| compound | symmetry | case | method | remark | result | lab value |
|---|---|---|---|---|---|---|
| Mo2S3Se | R3m, rhombohedral | V(Mo)⁰ center (site 2 of 4), supercell size: 36 atoms, reference: pure elements | SevenNet-l3i5+D3(BJ) (machine-learned potential) | - | E_form 4.2 eV | - |
| Pb2RuBiO6 | - | (001)-oriented film, ~8 Å thick, indexed on the ordered crystal's axes, outermost Pb replaced by Sr | HISS | - | computed bandgap energy 2.4 eV | - |
| FePd2Ni6 | C2/m, monoclinic | - | MACE-MPA-0 (machine-learned potential) | - | bulk modulus K 192 GPa | - |
| Mg3In2Ge3N8 | P-4, tetragonal | Zn(Mg) center (site 1 of 2), site fraction 1/6 | r2SCAN+D3(BJ)-ATM | - | computed max. energy gap near EF 1.804 eV; computed energy separation between the highest filled and lowest empty states 1.804 eV | - |
| CaCO3 (001) surface | P-1, triclinic | 12.5 Å slab | DFT-LDA | doubtful: it includes the strain energy of another functional's geometry | surface energy per unit area 0.6 J/m² | CaCO3 (R-3c): surface energy = 0.23 J/m² (single crystal, 298 K) |
| YSc2Sb3 | I4/mmm, tetragonal | - | DFT (PBEsol) | - | mean atomic volume 26 A^3/atom | - |
| NaTl2AlF6 | Fm-3m | (110) surface, 11.7 Å film | r2SCAN meta-GGA | - | surface energy per unit area 0.4 J/m² | - |
| CrSb3S8 | R-3m | sheet, 1 layer | rVV10 | - | density of states within about 0.2 eV of the Fermi energy 0.406 states/eV per atom; spin polarisation near the Fermi level -8.18 %; largest local spin magnetic moment μ_spin 2.005 μB | - |
| HfTe3 | P2_1/m, monoclinic | Hf-site vanadium, site fraction 1/8 | r2SCAN+rVV10 | - | lattice parameter a 5.886 Å; lattice parameter b 3.877 Å; unit-cell parameter c 10.19 Å; average distance from the impurity site to the 8 nearest atoms 2.915 Å; volumetric strain based on volume per atom -0.704 % | - |
| SC16 GaAs | Pa-3 | Si substituting for Ga, 1 in 32 | r2SCAN meta-GGA | doubtful | energy of substitution 1.0 eV | - |
| La2Rh3Co2B4 | Fmmm, orthorhombic | Rh(La)⁰ center, supercell size: 33 atoms | MVS | - | density of states within about 0.4 eV of the Fermi energy 0.354 states/eV per atom | - |
| Ni2AgIn | P-3m1, trigonal | Sn(In) center (6-fold site), site fraction 1/9 | PET-MAD-S 1.6 (machine-learned potential) | - | energy of substitution -0.2 eV | - |
| MgCu2In | P63/mmc | neutral Cu vacancy, 32-atom cell | HSE06 hybrid DFT | - | density of states within about 0.4 eV of the Fermi energy 0.275 states/eV per atom | - |
| Cu2HfS3 | P21/m | (010) surface, 3.6 Å film | r2SCAN+D3(BJ) | - | ionization energy 5.5 eV | - |
| Ba2CaS3 (100) surface | Immm, orthorhombic | 6.4 Å slab | N12-SX | - | ionization energy 3.9 eV | - |
| CdI2-type TiTe2 | - | - | r2SCAN+rVV10 | - | density of states within about 0.4 eV of the Fermi energy 0.456 states/eV per atom | - |
| Ti4Ta4W3 (110) surface | C2/m, monoclinic | 13.4 Å slab | PET-OMat-S (machine-learned potential) | - | surface energy per unit area 2.3 J/m² | - |
| Pt4Se7Te | P3m1, trigonal | Cl(Se) center (site 1 of 7), site fraction 1/21 | r2SCAN+D3(BJ) | - | density of states within about 0.4 eV of the Fermi energy 0.290 states/eV per atom | - |
| Ba6ZrO8 | Fm-3m, cubic | - | DFT (PBEsol) | - | bulk modulus K 82 GPa | - |
| NbW4Mo5 (110) surface | P4/mmm, tetragonal | 8.9 Å slab | r2SCAN+SOC | - | electron work function 4.7 eV | - |
| Cd5SSe4 (100) surface | I-4m2, tetragonal | 6.4 Å slab | HSE06 hybrid DFT | - | computed bandgap energy 2.3 eV | - |
| BaNi2Si (10-10) surface | R-3m, rhombohedral | 11.6 Å slab | r2SCAN+rVV10 | - | surface energy per unit area 1.5 J/m² | - |
| cobalt yellow (K3CoN6O12) | - | V(K)⁰ center (site 2 of 2), supercell size: 44 atoms | r2SCAN meta-GGA | - | average nearest-neighbor outward relaxation at the defect site 0.134 Å; maximum displacement of a host atom from its unrelaxed position 0.207 Å | - |
| BaTeS3 | Pnma | - | HSE06 hybrid DFT | - | lattice parameter a 7.542 Å; lattice parameter b 6.967 Å; unit-cell parameter c 11.08 Å | - |
| V6Mo5In | Immm, orthorhombic | - | HSE12s | - | computed bandgap energy 0.0 eV | - |
| Fe5Si | Cmmm | (010) surface, 5.9 Å film | HSEsol | - | net magnetic moment μ 2.3 μ_B/atom | - |
| CuSO4 | - | V(Cu)⁰ center in a sheet, supercell size: 24 atoms | HSEsol | - | ionization energy 9.4 eV | - |
| Zr2TeSe3 | Cm, monoclinic | - | MACE-MPA-0 (machine-learned potential) | - | formation energy from the elements -1.1 eV per atom | - |
| Ca2ScPd3As4 | P-4m2, tetragonal | V(Pd)⁰ center (8-fold site), supercell size: 40 atoms | TM | - | density of states within about 0.4 eV of the Fermi energy 0.404 states/eV per atom | - |
| GdV2O4 | I4_1/amd, tetragonal | Ta(Gd) center, site fraction 1/4 | DFT (PBEsol) | not the ground state | energy of substitution 4.5 eV | - |
| Ca4Pd2N | I4/mmm, tetragonal | H(N) center, site fraction 1/5 | r2SCAN+rVV10 | - | density of states within about 0.4 eV of the Fermi energy 0.432 states/eV per atom | - |
| LiCrCoIO6 | R3, rhombohedral | - | DFT (PBEsol) | - | mean atomic volume 10 A^3/atom | - |